Crystal & Space group & Theory & Result \\
\hline
alpha-zirconium nitride iodide & - & r²SCAN+rVV10 & first-order pressure coefficient of the electronic gap -9.1 meV/GPa; calculated change in band gap per unit volumetric strain 0.27 eV; calculated rate of change of the minimum vertical gap with the natural logarithm of volume 0.27 eV; incompressibility K 30.3 GPa \\
Sr$_{2}$Ag$_{2}$AsP & P$\bar{6}$m2 & r2SCAN & electron density-of-states effective mass 0.072 m_e; conduction band effective density of states N$_{c}$ at 300 K 4.8e+17 per cm³; energy difference between the first and second conduction bands 0.54 eV; effective mass of a hole (m*$_{h}$) 0.19 m_e; valence-band density-of-states effective mass 0.38 m_e; effective density of states at the valence band edge at 300 K 5.9e+18 per cm³ \\